Simulation summary

Formula, Symmetry, Case, Method, Remark, Result, experiment
SiGe, P3m1, +3.6% uniaxial strain along [11-20], DFT-PBEsol, -, lowest optical phonon at the zone centre (negative if imaginary) 52.55 cm⁻¹, -
orthorhombic ordered Ge1.5Si1.5N4, "Imm2, no. 44", "(001) biaxial strain, ε = +3%", DFT (LDA), -, lowest optical phonon at the zone centre (negative if imaginary) 165.2 cm⁻¹; mean electronic relative permittivity 6.128; long-wavelength refractive index (mean over directions) 2.475, -
tetragonal TaSiC2, "P-4m2, no. 115", -, PET-OMat-S (machine-learned potential), -, lowest optical phonon at the zone centre (negative if imaginary) 202.4 cm⁻¹, -
trigonal ordered HfS0.5Se1.5, "P3m1, no. 156", "(0001) biaxial strain, ε = -1%", PBE+D3(BJ), -, lowest optical phonon at the zone centre (negative if imaginary) 24.29 cm⁻¹, -
trigonal Cd2PbSSe2, "P-3m1, no. 164", "(0001)-plane biaxial strain: +3.6%, cell clamped out of plane", WC, -, lowest optical phonon at the zone centre (negative if imaginary) -44.10 cm⁻¹, -
trigonal GeSi3C3Sn, "P3m1, no. 156", -, MACE-MPA-0 (machine-learned potential), doubtful: it relaxed to a cell whose proportions differ from the given one's by over 8%, lowest optical phonon at the zone centre (negative if imaginary) 62.06 cm⁻¹, -
cubic GaK2BO4, "F-43m, no. 216", external pressure of 7.5 GPa, DFT-r2SCAN, -, lowest optical phonon at the zone centre (negative if imaginary) -245.4 cm⁻¹, -
orthorhombic TeSnO4, "Cmmm, no. 65", -, DFT-PBEsol, -, lowest optical phonon at the zone centre (negative if imaginary) -54.14 cm⁻¹, -
ScAlN2, P3m1, -, DFT-PBEsol, -, lowest optical phonon at the zone centre (negative if imaginary) 207.1 cm⁻¹, -
monoclinic Ga3In3As4Sb2, "Cm, no. 8", -, PET-MAD-S 1.6+D3(BJ) (machine-learned potential), -, lowest optical phonon at the zone centre (negative if imaginary) 44.74 cm⁻¹, -
tetragonal NbHfCN, "P4/mmm, no. 123", "(001) biaxial strain, ε = +1%", SevenNet-0 (machine-learned potential), -, lowest optical phonon at the zone centre (negative if imaginary) 86.14 cm⁻¹, -
cubic Sc3HfN4, "Pm-3m, no. 221", "ε = +3% along [001], all other strain components zero", MACE-MPA-0 (machine-learned potential), -, lowest optical phonon at the zone centre (negative if imaginary) 121.5 cm⁻¹, -
hexagonal ordered Ge0.5Si0.5C, "P-6m2, no. 187", -, rev-vdW-DF2, -, lowest optical phonon at the zone centre (negative if imaginary) 46.16 cm⁻¹, -
trigonal TlCsI2, "P-3m1, no. 164", -, DFT-PBEsol, -, lowest optical phonon at the zone centre (negative if imaginary) 32.73 cm⁻¹, -
orthorhombic FeMnCoS4, "Imma, no. 74", -, MACE-MPA-0 (machine-learned potential), not the ground state, lowest optical phonon at the zone centre (negative if imaginary) 92.35 cm⁻¹, -
BiAsSeTe2, R3m, on the lattice of BiSbSeTe2, PET-MAD-S 1.6+D3(BJ) (machine-learned potential), -, lowest optical phonon at the zone centre (negative if imaginary) 20.06 cm⁻¹, -
CdCl2-type MgCl2, -, -, PBE+D3(BJ), -, lowest optical phonon at the zone centre (negative if imaginary) 156.7 cm⁻¹; mean electronic relative permittivity 2.877; long-wavelength refractive index (mean over directions) 1.696; birefringence (extraordinary less ordinary index) -0.074, refractive index = 1.59 (298 K)
tetragonal Zn3As2, "P42/nmc, no. 137", same cell size and shape as Zn3P2, PET-OMat-S (machine-learned potential), -, lowest optical phonon at the zone centre (negative if imaginary) -34.32 cm⁻¹, -
enargite-type Cu3PS4, -, "[100], [001] shear strain component = +4.5%", DFT-PBEsol, -, lowest optical phonon at the zone centre (negative if imaginary) 65.56 cm⁻¹, -
trigonal ordered Ga0.5Al0.5P, "P3m1, no. 156", same cell size and shape as GaAlAs2, PBE+D3(BJ), -, lowest optical phonon at the zone centre (negative if imaginary) 97.08 cm⁻¹, -
Mg2Si, Fm-3m, on the lattice of Mg2Ge, DFT-PBE, -, lowest optical phonon at the zone centre (negative if imaginary) 246.4 cm⁻¹, -
GaBAs2, R3m, -1% biaxial strain in the (10-10) plane, DFT-PBEsol, -, lowest optical phonon at the zone centre (negative if imaginary) 75.10 cm⁻¹, -
tetragonal Al2InSc3N6, "P4mm, no. 99", -, DFT-PBE, -, lowest optical phonon at the zone centre (negative if imaginary) -96.64 cm⁻¹, -
NiAg3, P4/mmm, -, MACE-MPA-0 (machine-learned potential), -, lowest optical phonon at the zone centre (negative if imaginary) 79.00 cm⁻¹, -